Calculated properties

RPBE run on Cu (Fm-3m, cubic), ordered alloy with antimony at a site fraction x = 1/16 on the copper sublattice, Cu15Sb cell with Im-3m symmetry, no net charge finished: mean lattice parameter ⟨a⟩ (host-cell basis) = 3.745 Å